According to HSE, monoclinic Mg₂CrSbO₆ (P2₁/m) has an ion-clamped dielectric constant of 3.93, a refraction index of 1.98, a birefringence of 0.050, a sub-bandgap reflectance of 0.109 and an electronic polarizability of 12.0 Å³ per formula unit.